We ran r2SCAN meta-GGA on MgIrLiZn in F222 and found that its density is 8.457 g/cm³, its mean distance to the nearest neighbour is 2.679 Å, its mean distance from Zn to its 12 nearest neighbours is 2.722 Å and its mean distance from Li to its 12 nearest neighbours is 2.722 Å.